Simulation summary

GGA-PBEsol predicts that orthorhombic Sr2Ca2As2O (space group Cmm2) (+1% (100) biaxial strain) has a conduction-band effective mass of 0.27 m_0. GGA-PBE predicts that Li2TaNbO6 (space group C2) (remark: doubtful) has a conduction-band effective mass of 4.15 m_0. LDA predicts that alpha-V2O5 (+1.5% (100) biaxial strain) (remark: doubtful: it relaxed to a cell whose proportions differ from the given one's by over 8%) has a conduction-band effective mass of 1.96 m_0. GGA-PBE predicts that trigonal indium gallium aluminum nitride InGaAl4N6 (space group P3m1) (under biaxial strain of +1.5% in the (0001) plane, other dimensions fixed) has a conduction-band effective mass of 0.27 m_0. GGA-PBE predicts that cubic Hf3GeO8 (space group P-43m) (-2% (111) biaxial strain) has a conduction-band effective mass of 1.43 m_0. GGA-PBE predicts that M'-YTaO4 has a conduction-band effective mass of 1.77 m_0. r2SCAN+rVV10 gives trigonal hafnium zirconium tin oxide HfZrSnO6 (space group P3m1) a conduction-band effective mass of 0.69 m_0. SCAN gives cubic strontium lead hafnium oxide SrPbHf2O6 (space group Fm-3m) a conduction-band effective mass of 0.37 m_0. LDA predicts that hexagonal rubidium cadmium iodide RbCdI3 (space group P63mc) has a conduction-band effective mass of 0.50 m_0. PBE+D3(BJ) predicts that monoclinic Ba4Zn2AsPBi2 (space group Cm) (+1.5% (001) biaxial strain) has a conduction-band effective mass of 0.62 m_0. r²SCAN predicts that cubic Sr2HfGeO6 (space group Fm-3m) has a conduction-band effective mass of 0.44 m_0. r2SCAN+rVV10 gives Hf3ZrS6Se2 (space group Pm) (+3% biaxial strain in the (001) plane) a conduction-band effective mass of 0.63 m_0. GGA-PBEsol gives BaSrHf2O6 (space group P4/mmm) (-1% biaxial strain in the (100) plane) a conduction-band effective mass of 0.45 m_0. LDA gives tetragonal barium lead zirconium oxide BaPbZr2O6 (space group P4/mmm) (uniaxial [110] strain of -1.5%) a conduction-band effective mass of 0.47 m_0. r²SCAN predicts that monoclinic Ca4IBr7 (space group Cm) has a conduction-band effective mass of 0.77 m_0. r2SCAN+rVV10 predicts that RbKAl2H8 (space group Cmmm) has a conduction-band effective mass of 0.41 m_0.